Computed values

Q: What does PBEsol+D3(BJ) give for the ilmenite-type O3SnZn(0001) surface (14.0 Å thin film) (remark: doubtful: it includes the strain energy of another functional's geometry)?
A: The surface energy is 1.05 J/m2.

Q: What does PBEsol+SOC give for AlAs3GaIn in Imm2?
A: The hole mass (harmonic mean over directions) is 0.068 m_e.

Task: estimate the PBEsol result for PtBi2 in I4/mmm.
Answer: elastic constant C13 48.13 GPa, elastic constant C33 76.42 GPa, elastic constant C44 20.79 GPa, Poisson's ratio (Hill average) 0.373, longitudinal speed of sound in a polycrystal 2.535 km/s and transverse speed of sound in a polycrystal 1.140 km/s

Task: estimate the PBE result for the fcc Cu(001) surface (3.6 Å thin film) (remark: doubtful: it includes the strain energy of another functional's geometry).
Answer: surface energy 1.47 J/m2
In the lab, Cu (Fm-3m) shows a mean surface energy of 1.67 J/m² (solid-vapour, used for boundary data at 1065 C).

Task: estimate the PBEsol result for NbSi4Ti in Amm2.
Answer: formation energy -0.59 eV/atom

Q: What does HSE06@PBE give for Si2CO6 in C2?
A: The computed widest gap near the Fermi level is 8.069 eV and the computed gap between filled and empty levels is 8.069 eV.

Task: estimate the PET-OMat-S (machine-learned potential) result for the Mo2W3(010) surface in Fmmm (4.5 Å thin film).
Answer: surface energy 2.88 J/m2

Task: estimate the WC result for AlGaP2 in R3m (remark: doubtful: it includes the strain energy of another functional's geometry).
Answer: formation energy -0.49 eV/atom

Q: What does PBEsol give for the CGe2Si(010) surface in Cm (4.7 Å thin film)?
A: The surface energy is 0.95 J/m2.

Q: What does PBE give for the Ga4Li2PtRh(10-10) surface in R-3m (5.0 Å thin film)?
A: The mean distance to the nearest neighbour is 2.567 Å, the distance between the film's outermost nuclei is 4.528 Å and the shortest distance between two atoms is 2.460 Å.

Task: estimate the PBE result for N_O in cuprite Cu2O (1 out of 8).
Answer: lattice constant a 4.290 Å, mean distance from the doped site to its 4 nearest neighbours 1.814 Å and change in volume per atom -0.605 %

Task: estimate the r2SCAN result for the AlAuTe2(11-20) surface in P3m1 (8.8 Å thin film).
Answer: computed smallest direct gap 1.389 eV

Q: What does LDA give for CdMgMoWO8 in P2?
A: The volume is 11.3 Å³/atom.

Task: estimate the PBE result for V_K (q = 0) in ClHK2 in R-3m (periodic cell with 28 atoms).
Answer: mean outward shift of the defect site's first shell of neighbours 0.256 Å and largest shift of a host atom 0.372 Å

Q: What does r2SCAN give for Ca2BiNbO6 in Amm2?
A: The lattice constant a is 7.421 Å, the lattice constant b is 5.958 Å and the lattice constant c is 9.503 Å.

Q: What does SevenNet-0 (machine-learned potential) give for HfO10Sc3YZr in Cm?
A: The shear modulus (Hill average) is 54.97 GPa, the Young's modulus (Hill average) is 146.9 GPa, the highest zone-centre vibration of the computed cell is 732.0 cm⁻¹, the energy of mixing from Y4HfZrO10 and Sc4HfZrO10 in the Amm2 structure is 12.96 meV/atom, the Poisson's ratio (Hill average) is 0.336 and the longitudinal speed of sound in a polycrystal is 6.870 km/s.